First-principles data

With r²SCAN, we obtain for ScGaGe [Cmcm] a bulk modulus B of 87 GPa.
Calculations on FeNi₅ [Pmmm, no. 47] (+3.38% shear strain between [001] and [010]) with WC yield a magnetic moment of 0.94 μ_B/atom.
With TASK, we obtain for iodotrifluoromethane (CIF₃) [Cmc2₁, no. 36] (+1.5% biaxial strain in the (010) plane) a theoretical band gap E_g of 4.59 eV.
With OFR2, we obtain for HfS₆SnTa [P3m1, no. 156] (on the lattice of HfTaSnSe6) a density of states within about 0.2 eV of the Fermi energy of 0.302 states/eV per atom.
With HSE06+D3, we obtain for I₂S₂Zr [P1̄, no. 2] (+1.5% biaxial strain in the (001) plane) a theoretical direct gap E_g,dir of 2.225 eV, a strain energy per atom of 2.603 meV per atom and a mean biaxial stress (tension positive) of 0.914 GPa.
Calculations on mercury monoxide (HgO) [P3₂21, no. 154] (-1% uniaxial strain along [11-20]) with rev-vdW-DF2 (remark: doubtful: the k-points may have missed a band edge, or a crossing of bands) yield a conduction-band effective mass of 1.77 m₀.
Calculations on C₃Ge₄PbSi₆ [Imm2, no. 44] with r²SCAN yield a density of states within about 0.4 eV of the Fermi energy of 0.177 states/eV per atom.
With PET-MAD-S 1.6+D3(BJ) (machine-learned potential), we obtain for ordered SiS₀.₅Se₁.₅ [C2/m, no. 12] (C2/m order with 0% unlike pairs) an enthalpy of formation of -0.58 eV atom⁻¹.